crystal	symmetry	system	theory	remark	result
amorphous In-Ga-Zn oxide (In:Ga:Zn = 1:2:1)	-	O atom (neighbours Ga at 1.89 Å (which has 4 O), Zn at 2.06 Å (4 O), In at 2.11 Å (5 O), In at 2.54 Å (6 O); 3.25 Å from the defect) at interstitial H (charge -1; as H on metal; nearest metals Zn at 1.5 Å, Ga at 2.1 Å, In at 3.3 Å, Zn at 3.4 Å and Ga at 3.5 Å)	HSE06 ΔSCF on r2SCAN geometries	not checked against measurements; a learned potential made the glass; usually not the lowest form at this charge; includes a lasting rearrangement of the glass; without the cell's charged background, about 0.2 eV higher per unit of positive charge	O 1s binding energy relative to the average for oxygen in the defect-free film 0.00 eV
amorphous InGaZnO4 quenched at 3 K/ps	-	random atom, defect-free	HSE06 ΔSCF on r2SCAN geometries	not checked against measurements; a learned potential made the glass	O 1s XPS binding-energy shift from the element's average in the defect-free film (mean over the 4 sites with a bonding environment of 1 In, 1 Ga and 2 Zn) 0.30 eV; average Zn 2p binding energy shift of 14 sites with respect to the Zn average in the defect-free film 0.02 eV; Zn 2p BE shift vs. the defect-free film's Zn mean (lowest of 14 sites) -0.60 eV; highest Zn 2p core-level shift among 14 sites, relative to the mean Zn 2p binding energy of the defect-free film 0.39 eV; site-to-site variation (1σ) in the Zn 2p core-level shift across 14 sites 0.32 eV; Zn 2p BE shift vs. the defect-free film's Zn mean (average of the 10 sites with 4 O as bonded neighbors) 0.10 eV
Si4O5N2/Si(001) interface	-	O atom (bonded to 2 Si at 1.67 to 1.70 Å with an angle of 151°; 1.4 Å from the defect's centre; 0.1 Å into the Si from the interface) at a Si vacancy (charge 0; 0.6 Å into the Si from the interface) in a stack	PBEsol ΔSCF on HSE06 geometries	atoms' shifts narrowly missed their lab check; one small model of the interface; atoms move off their sites; includes this model's interface dipole	O 1s binding energy shift relative to the average inside the defect-free amorphous Si4O5N2 -0.79 eV; initial-state (IS) core-level shift ΔE_IS of O 1s, with the mean binding energy inside the defect-free amorphous Si4O5N2 taken as zero 0.31 eV; O 1s final-state shift, referenced to the mean peak position in the interior of the pristine amorphous Si4O5N2 -1.10 eV
α-quartz SiO2	P3221	interstitial B, charge -1, atom: O with 1 B at 1.31 Å and 1 Si at 1.78 Å, part of the defect	PBEsol ΔSCF on r2SCAN geometries	such values missed their lab check	O 1s core-level shift relative to the perfect crystal -2.22 eV
model structure 4 for the SiO2-on-Si(001) system	-	O atom (bonded to 2 Si at 1.62 to 1.66 Å with an angle of 132°; 3.5 Å from the defect's centre; 1.2 Å into the amorphous SiO2 from the interface) at a Si dangling bond (backed by three Si, a model of the Pb1 centre) (charge -1; 0.5 Å into the Si from the interface) in a stack	r2SCAN ΔSCF on HSE06 geometries	atoms' shifts narrowly missed their lab check; one small model of the interface	O 1s binding energy shift relative to the average inside the defect-free amorphous SiO2 -1.34 eV
wurtzite zinc oxide	P63mc	vacancy–sulfur defect pair (v_Zn–S_O), charge -2, atom: O with 3 Zn at 1.88 to 1.89 Å, 2.3 Å from the defect	r2SCAN ΔSCF	such values missed their lab check	O 1s core-level shift relative to the perfect crystal -1.86 eV; initial-state contribution to the O 1s core-level shift relative to the perfect crystal -1.91 eV; ΔE_B(O 1s) due to final-state effects (vs. the pristine host) 0.05 eV
amorphous In-Ga-Zn oxide (In:Ga:Zn = 2:1:1)	-	O atom (neighbours Ga at 1.86 Å (which has 4 O), In at 2.18 Å (4 O), In at 2.19 Å (5 O), Zn at 2.22 Å (4 O); 2.68 Å from the defect) at an O vacancy holding one H (charge +1; as H on metal; the missing O was bonded to 2 Ga and 1 Zn; nearest metals Ga at 1.8 Å, Zn at 1.9 Å, Ga at 2.6 Å, Ga at 2.7 Å and Ga at 3.7 Å)	LAK ΔSCF on r2SCAN geometries	not checked against measurements; a learned potential made the glass; without the cell's charged background, about 0.2 eV higher per unit of positive charge	O 1s binding energy relative to the average for oxygen in the defect-free film 0.73 eV
(110) surface of molybdenum with a 2×1 superstructure of oxygen in threefold hollows at half-monolayer coverage	-	O atom (in O4Ru; bonded to Ru) of reacted RuO4 (split into O3Ru (on Mo) and O (on Mo)), adsorbed at an areal density of 0.89/nm²	RPBE ΔSCF on r2SCAN+rVV10 geometries	not checked against measurements; other products may be lower	O 1s CLS vs. Ru-bonded O in gas-phase RuO4 (WF of the adsorbate-free surface added) -4.74 eV
clean hexagonal La2O3(0001)	-	surface O atom (bonded to 3 La, and to Mo of the adsorbate; 0.1 Å below the adsorbate-free surface's top heavy atom) beside the adsorbed product of the step MoO2Cl2 → MoO2Cl* + Cl*, adsorbed at an areal density of 0.83/nm²	r2SCAN ΔSCF on r2SCAN+rVV10 geometries	its lab check passed, but had no case like this; the substrate's O line converged slowly; the product may have lower forms; a little less sure, as it converged slowly	O 1s binding energy shift relative to the substrate peak 0.38 eV; core-hole screening contribution to the O 1s BE shift relative to the substrate signal 0.16 eV
In-Ga-Zn oxide (amorphous, 1:3:6 metal atomic ratio)	-	O atom (neighbours Ga at 1.86 Å (which has 4 O), Zn at 1.95 Å (4 O), Zn at 2.00 Å (3 O), Zn at 2.24 Å (4 O); 2.69 Å from the defect) at an O vacancy (charge 0; the missing O was bonded to 4 Zn; nearest metals Zn at 1.6 Å, Zn at 1.7 Å, Zn at 1.8 Å, Zn at 1.9 Å and Zn at 2.7 Å)	r2SCAN ΔSCF	not checked against measurements; a learned potential made the glass	O 1s binding energy relative to the average for oxygen in the defect-free film -0.12 eV
bare NiAl(110)	-	O atom (bonded to Mo, and to Al of the surface; one of 2 alike) of intact adsorbed MoO2Cl2, coverage 1.08 per nm²	r2SCAN ΔSCF on r2SCAN+rVV10 geometries	not checked against measurements	O 1s CLS vs. Mo-bonded O in gas-phase MoO2Cl2 (WF of the adsorbate-free surface added) -3.63 eV; O 1s CLS in the initial-state approximation, relative to O bonded to Mo in gas-phase MoO2Cl2, after addition of the adsorbate-free slab's work function -0.86 eV; final-state relaxation contribution to the O 1s chemical shift from oxygen bonded to molybdenum in the free MoO2Cl2 molecule, vacuum-referenced by adding the adsorbate-free surface's work function -2.77 eV
non-crystalline Ga2O3	-	O atom (of those within 4 Å) whose 1s level changes most at an O vacancy holding two H (charge 0)	r2SCAN ΔSCF	not checked against measurements; a learned potential made the glass	average O 1s binding energy shift of 4 sites with respect to the O average in the defect-free film 0.13 eV; O 1s BE shift vs. the defect-free film's O mean (lowest of 4 sites) -0.59 eV; highest O 1s core-level shift among 4 sites, relative to the mean O 1s binding energy of the defect-free film 0.95 eV; site-to-site variation (1σ) in the O 1s core-level shift across 4 sites 0.65 eV
amorphous In-Ga oxide (In:Ga = 1:2)	-	O atom (neighbours Ga at 1.85 Å (which has 4 O), Ga at 1.98 Å (5 O), In at 2.13 Å (5 O); 3.13 Å from the defect) at an O vacancy (charge 0; the missing O was bonded to 4 In; nearest metals In at 1.9 Å, In at 2.1 Å, In at 2.2 Å, Ga at 3.3 Å and In at 3.6 Å)	r2SCAN ΔSCF	not checked against measurements; a learned potential made the glass	O 1s binding energy relative to the average for oxygen in the defect-free film -0.26 eV
bilayer of a-HfO2 on top of a-Al2O3	-	O atom (bonded to 3 Hf at 2.06 to 2.22 Å; 3.3 Å from the defect's centre; 2.6 Å into the amorphous HfO2 from the interface) at an O vacancy (charge +2; 0.3 Å into the amorphous Al2O3 from the interface) in a stack	r2SCAN ΔSCF on HSE06 geometries	atoms' shifts narrowly missed their lab check; one small model of the interface; includes a wider rearrangement of the stack; atoms move off their sites; the defect has rebonded away from its first site; not converged with the cell's size	O 1s binding energy shift relative to the average inside the defect-free amorphous HfO2 0.82 eV
bare Rh(111) surface	-	O atom (bonded to C, and to Rh of the surface; one of 3 alike) of intact adsorbed dicobalt hexacarbonyl tert-butylacetylene, adsorbed at an areal density of 1.01/nm²	r2SCAN ΔSCF on r2SCAN+rVV10 geometries	not checked against measurements; at best metastable, as a reacted form is lower	core-level O 1s binding-energy shift (relative to O bonded to C in gaseous CCTBA, after adding the adsorbate-free surface's work function) -3.57 eV; initial-state part of the O 1s shift (relative to O bonded to C in gaseous CCTBA, after adding the adsorbate-free surface's work function) -0.52 eV; final-state (screening) part of the O 1s shift (relative to O bonded to C in gaseous CCTBA, after adding the adsorbate-free surface's work function) -3.05 eV
fluorinated (-111) surface of monoclinic HfO2 with 18.3 F atoms per nm²	-	O atom (bonded to Ru, and to Hf of the surface) of intact adsorbed RuO4, adsorbed at an areal density of 0.76/nm²	HSE06 ΔSCF on r2SCAN+rVV10 geometries	not checked against measurements; the surface is metastable, as it has a lower form; a bond of the surface opens; less sure, as electrons probably drifted into a level that the hole pulls down	E_B(O 1s) − E_B(O 1s, O bonded to Ru in RuO4 gas) -0.23 eV